DFT results

- B2 C1 La1 Os6 in I4/mmm, No. 139: DFT (PBE) atomic volume 14 A^3/atom
- Br4 Cs2 I2 Sn1 in I4/mmm, No. 139: r2SCAN+rVV10 atomic volume 38 A^3/atom